Computed values

An O atom (of a hydroxyl; neighbours Ga at 1.87 Å (which has 4 O), Zn at 2.01 Å (4 O); H at 0.969 Å; 0.97 Å from the defect) at interstitial H (charge -1; as a hydroxyl; nearest metals Ga at 2.4 Å, Zn at 2.5 Å, Zn at 2.9 Å, Zn at 2.9 Å and Ga at 3.1 Å) in InGaZnO$_4$ quenched into the amorphous state at 3 K ps⁻¹ was studied in DFT-r2SCAN (remark: such values missed their lab check; a learned potential made the glass; metals trap two of the electrons, and in HSE06 such forms are almost never as stable as charge +1), where its ¹⁷O NMR quadrupolar coupling parameter C_Q equals -7.03 MHz and its η (EFG) equals 0.75.
Within LAK on r2SCAN geometries, an O atom (bonded to 1 In and 2 Ga; 3.19 Å from the defect) at an O vacancy (charge +2; the missing O was bonded to 2 In and 2 Zn; nearest metals In at 2.4 Å, Zn at 2.7 Å, In at 2.8 Å, Zn at 3.2 Å and In at 3.6 Å) in amorphous multicomponent oxide with In, Ga and Zn cations in a mole ratio of 2:1:2 (remark: such values missed their lab check; a learned potential made the glass; includes a lasting rearrangement of the glass) is found to have a ¹⁷O NMR quadrupolar coupling parameter C_Q of 3.95 MHz.
An O atom (bonded to 1 In and 2 Ga; to 1 In and 3 Ga without the defect; 3.02 Å from the defect) at interstitial H (charge +1; as a hydroxyl; nearest metals Ga at 2.4 Å, Ga at 2.4 Å, Ga at 2.7 Å, Ga at 2.8 Å and Ga at 3.0 Å) in amorphous In-Ga oxide (In:Ga = 1:2) was studied in LAK on r2SCAN geometries (remark: such values missed their lab check; a learned potential made the glass; includes a lasting rearrangement of the glass), where its ¹⁷O NMR quadrupolar coupling parameter C_Q equals -2.62 MHz.
An O atom (bonded to 1 In, 1 Ga and 2 Zn; 3.42 Å from the defect) at an O vacancy (charge +2; the missing O was bonded to 1 In, 1 Ga and 2 Zn; nearest metals Zn at 2.3 Å, In at 2.7 Å, Zn at 2.7 Å, Ga at 2.9 Å and Ga at 3.3 Å) in amorphous multicomponent oxide with In, Ga and Zn cations in a mole ratio of 3:1:2 was studied in DFT-r2SCAN (remark: such values missed their lab check; a learned potential made the glass), where its ¹⁷O NMR quadrupolar coupling parameter C_Q equals -2.61 MHz and its η (EFG) equals 0.40.
Within DFT-r2SCAN, an O atom (bonded to 3 In; 2.96 Å from the defect) at an O vacancy (charge 0; the missing O was bonded to 3 In; nearest metals In at 1.7 Å, In at 1.8 Å, In at 2.8 Å, In at 3.3 Å and In at 3.7 Å) in amorphous In-Zn-O with In:Zn = 2:1 (remark: such values missed their lab check; a learned potential made the glass) is found to have a ¹⁷O NMR quadrupolar coupling parameter C_Q of -5.51 MHz and a η (EFG) of 0.60.
Within LAK on r2SCAN geometries, an O atom (neighbours In at 2.09 Å (which has 5 O), In at 2.11 Å (6 O), In at 2.20 Å (6 O); 2.98 Å from the defect) at an O vacancy holding one H (charge -1; as H on metal; the missing O was bonded to 3 In and 1 Ga; nearest metals In at 2.1 Å, Ga at 2.2 Å, In at 2.5 Å, In at 2.7 Å and In at 3.7 Å) in amorphous In-Ga-O with In:Ga = 3:1 (remark: such values missed their lab check; a learned potential made the glass; it may ionize in a larger cell; metals trap two of the electrons, and in HSE06 such forms are almost never as stable as charge +1) is found to have a ¹⁷O NMR quadrupolar coupling parameter C_Q of 5.25 MHz and a η (EFG) of 0.36.
An O atom (bonded to 2 In and 1 Ga at 1.83 to 2.10 Å) in amorphous multicomponent oxide with In, Ga and Zn cations in a mole ratio of 3:1:1 (quenched structure 3, no defects) was studied in HSE06 on r2SCAN geometries (remark: such values missed their lab check; a learned potential made the glass), where its ¹⁷O NMR quadrupolar coupling parameter C_Q equals 4.26 MHz.
Within LAK on r2SCAN geometries, an O atom (bonded to 1 In and 2 Ga; 2.88 Å from the defect) at interstitial H (charge +1; as a hydroxyl; nearest metals Ga at 2.4 Å, Ga at 2.4 Å, In at 2.9 Å, In at 3.1 Å and Ga at 3.1 Å) in amorphous In-Ga-Zn oxide (In:Ga:Zn = 2:2:1) (remark: such values missed their lab check; a learned potential made the glass) is found to have a ¹⁷O NMR quadrupolar coupling parameter C_Q of 5.87 MHz.
An O atom (bonded to 2 In and 2 Zn; 3.61 Å from the defect) at interstitial H (charge +1; as a hydroxyl; nearest metals Zn at 2.2 Å, Zn at 2.5 Å, In at 2.6 Å, In at 2.7 Å and Ga at 2.9 Å) in amorphous multicomponent oxide with In, Ga and Zn cations in a mole ratio of 5:1:6 was studied in HSE06 on r2SCAN geometries (remark: such values missed their lab check; a learned potential made the glass), where its ¹⁷O NMR quadrupolar coupling parameter C_Q equals 2.24 MHz.
Within HSE06 on r2SCAN geometries, an O atom (bonded to 3 In; 3.32 Å from the defect) at an O vacancy holding one H (charge +1; as H on metal; the missing O was bonded to 2 In and 2 Zn; nearest metals Zn at 2.0 Å, In at 2.2 Å, In at 2.2 Å, Zn at 2.5 Å and Zn at 3.5 Å) in amorphous In-Ga-Zn oxide (In:Ga:Zn = 2:1:1) (remark: such values missed their lab check; a learned potential made the glass) is found to have a ¹⁷O NMR quadrupolar coupling parameter C_Q of 4.54 MHz.
Within LAK on r2SCAN geometries, an O atom (bonded to 4 In at 2.14 to 2.21 Å) in amorphous multicomponent oxide with In, Ga and Zn cations in a mole ratio of 4:1:1 (quenched structure 2, no defects) (remark: such values missed their lab check; a learned potential made the glass) is found to have a ¹⁷O NMR quadrupolar coupling parameter C_Q of 0.83 MHz.
Within LAK on r2SCAN geometries, an O atom (bonded to 1 In and 3 Zn; 2.96 Å from the defect) at an O vacancy holding one H (charge -1; as H on metal; the missing O was bonded to 1 In and 3 Zn; nearest metals Zn at 1.5 Å, Zn at 2.0 Å, Zn at 2.1 Å, In at 2.1 Å and In at 3.5 Å) in amorphous In-Zn-O with In:Zn = 1:3 (remark: such values missed their lab check; a learned potential made the glass; it may ionize in a larger cell; metals trap two of the electrons, and in HSE06 such forms are almost never as stable as charge +1) is found to have a ¹⁷O NMR quadrupolar coupling parameter C_Q of -2.51 MHz.
Within DFT-r2SCAN, an O atom (bonded to 1 In and 3 Zn; 3.55 Å from the defect) at an O vacancy (charge 0; the missing O was bonded to 3 In and 2 Zn; nearest metals In at 1.5 Å, Zn at 2.2 Å, Zn at 2.3 Å, In at 2.6 Å and In at 2.6 Å) in amorphous In-Zn-O with In:Zn = 1:5 (remark: such values missed their lab check; a learned potential made the glass) is found to have a ¹⁷O NMR quadrupolar coupling parameter C_Q of 1.94 MHz and a η (EFG) of 0.77.
An O atom (bonded to 2 Ga and 1 Zn; 3.29 Å from the defect) at an O vacancy (charge 0; the missing O was bonded to 1 Ga and 2 Zn; nearest metals Ga at 1.6 Å, Zn at 1.7 Å, Zn at 2.4 Å, Zn at 2.8 Å and Zn at 2.8 Å) in amorphous Ga-Zn-O with Ga:Zn = 1:5 was studied in HSE06 on r2SCAN geometries (remark: such values missed their lab check; a learned potential made the glass), where its ¹⁷O NMR quadrupolar coupling parameter C_Q equals 5.03 MHz.
Within LAK on r2SCAN geometries, an O atom (bonded to 2 In and 2 Ga; 3.00 Å from the defect) at an O vacancy (charge 0; the missing O was bonded to 3 In and 1 Zn; nearest metals In at 1.9 Å, In at 2.2 Å, Zn at 2.3 Å, In at 2.3 Å and Zn at 3.2 Å) in amorphous multicomponent oxide with In, Ga and Zn cations in a mole ratio of 4:2:3 (remark: such values missed their lab check; a learned potential made the glass; it may ionize in a larger cell) is found to have a ¹⁷O NMR quadrupolar coupling parameter C_Q of 2.82 MHz.
Within HSE06 on r2SCAN geometries, an O atom (bonded to 1 In and 3 Zn; 2.58 Å from the defect) at an O vacancy holding one H (charge +1; as H on metal; the missing O was bonded to 1 In and 3 Zn; nearest metals Zn at 1.9 Å, Zn at 1.9 Å, Zn at 1.9 Å, In at 2.4 Å and Zn at 3.4 Å) in amorphous In-Ga-Zn oxide (In:Ga:Zn = 1:1:4) (remark: such values missed their lab check; a learned potential made the glass) is found to have a ¹⁷O NMR quadrupolar coupling parameter C_Q of 1.83 MHz.